Simulation summary

Within r2SCAN+rVV10, the reaction Si-N + H2 → Si-H + H-N of one molecule with one Si-N bond in amorphous hydrogenated silicon carbonitride (a-SiCN:H) containing 21 at.% hydrogen (Si46N32C26H28 model) (at one 1.79 Å bond picked as typical, with the attacked Si bonded to 4 N, and the leaving N to 3 Si at angles of 115° and 124° to the bond, with the molecule beside it, before it reacts) (remark: the glass is a bond-switching model) is found to have a Bader charge on Si at the site of attack of 3.02 e, a Bader charge on the leaving N atom of -2.29 e, a Bader charge on the attacking H atom of the molecule of -0.03 e and a transferred-H Bader charge of 0.00 e.

The reaction Si-CH3 + HBr → Si-Br + CH4 of one molecule with one Si-CH3 bond in organosilicate glass (SiCOH) with one methyl group to each Si (modelled as Si22C22O33H66) (at one 1.85 Å bond picked for a low product, with the attacked Si bonded to 2 O and 2 C, and the leaving C to 3 H and 1 Si at angles of 111°, 111° and 112° to the bond, in the product) was studied in r2SCAN+rVV10 (remark: the glass is a bond-switching model), where its Bader charge on Si at the site of attack equals 3.01 e and its Bader charge of the molecule-derived Br equals -0.72 e.

Within r2SCAN+rVV10, the reaction Si-O + H2 → Si-H + H-O of one molecule with one Si-O bond in low-density non-crystalline SiO2 (at one 1.61 Å bond picked as typical, with the attacked Si bonded to 4 O, and the leaving O to 2 Si at an angle of 125° to the bond, at the transition state) (remark: the glass is a bond-switching model; leaves out any barrier to the bond's final parting) is found to have a Bader charge on Si at the site of attack of 3.20 e, a Bader charge on the leaving O atom of -1.52 e, a Bader charge on the attacking H atom of the molecule of -0.61 e and a transferred-H Bader charge of 0.55 e.

Within r2SCAN+rVV10, the reaction Si-Si + NH3 → Si-NH2 + H-Si of one molecule with one Si-Si bond in x = 1.75 composition of a-SiOₓ modeled by Si40O70 (at one 2.3 Å bond picked for a low product, with the attacked Si bonded to 3 O and 1 Si, and the leaving Si to 3 O and 1 Si at angles of 110°, 110° and 111° to the bond, in the product) (remark: the glass is a bond-switching model) is found to have a Bader charge on Si at the site of attack of 3.24 e, a Bader charge on the leaving Si atom of 3.12 e, a Bader charge of the molecule-derived N of -1.70 e and a transferred-H Bader charge of -0.66 e.

Within r2SCAN+rVV10, the reaction Si-H + NH3 → Si-NH2 + H2 of one molecule with one Si-H bond in a-Si:H with 10 at.% H (H12Si108 model) (at one 1.51 Å bond picked for a low product, with the attacked Si bonded to 1 H and 3 Si, and the leaving H to 1 Si, with the molecule beside it, before it reacts) (remark: a learned potential made the glass) is found to have a Bader charge on Si at the site of attack of 0.40 e, a Bader charge on the leaving H atom of -0.63 e, a Bader charge of the molecule-derived N of -1.18 e and a transferred-H Bader charge of 0.40 e.

The reaction Si-O + CH3OH → Si-OCH3 + H-O of one molecule with one Si-O bond in OSG (SiCOH) with a Si-CH2-Si to Si-O-Si ratio of 1:3 (Si32C16O48H32 cell) (at one 1.64 Å bond picked for a low transition state, with the attacked Si bonded to 3 O and 1 C, and the leaving O to 2 Si at an angle of 131° to the bond, in the product) was studied in r2SCAN+rVV10 (remark: the glass is a bond-switching model), where its Bader charge on Si at the site of attack equals 3.14 e, its Bader charge on the leaving O atom equals -1.49 e, its Bader charge of the molecule-derived O equals -1.39 e and its transferred-H Bader charge equals 0.66 e.

The reaction Si-OH + HBr → Si-Br + H2O of one molecule with one Si-OH bond in amorphous SiO2 containing one OH for every six silicon atoms (simulated as Si36O75H6) (at one 1.61 Å bond picked for a low transition state, with the attacked Si bonded to 4 O, and the leaving O to 1 H and 1 Si at an angle of 125° to the bond, in the product) was studied in r2SCAN+rVV10 (remark: the glass is a bond-switching model), where its Bader charge on Si at the site of attack equals 3.16 e and its Bader charge of the molecule-derived Br equals -0.69 e.

Within r2SCAN+rVV10, the reaction Si-O + CH3OH → Si-OCH3 + H-O of one molecule with one Si-O bond in HfSiO4 (amorphous) (at one 1.66 Å bond picked as typical, with the attacked Si bonded to 4 O, and the leaving O to 1 Si and 2 Hf at angles of 100° and 101° to the bond, at the transition state) (remark: a learned potential made the glass; the highest of 2 saddles; a higher saddle may lie on the way) is found to have a Bader charge on Si at the site of attack of 3.22 e, a Bader charge on the leaving O atom of -1.43 e, a Bader charge of the molecule-derived O of -1.31 e and a transferred-H Bader charge of 0.66 e.

Within r2SCAN+rVV10, the reaction Si-C + H2S → Si-SH + H-C of one molecule with one Si-C bond in amorphous SiOCN with 11 at.% H (Si40O40N18C10H14 model) (at one 1.88 Å bond picked as typical, with the attacked Si bonded to 2 O, 1 N and 1 C, and the leaving C to 2 H and 2 Si at angles of 106°, 106° and 129° to the bond, with the molecule beside it, before it reacts) (remark: the glass is a bond-switching model) is found to have a Bader charge on Si at the site of attack of 3.10 e, a Bader charge on the leaving C atom of -1.48 e, a Bader charge of the molecule-derived S of 0.09 e and a transferred-H Bader charge of -0.02 e.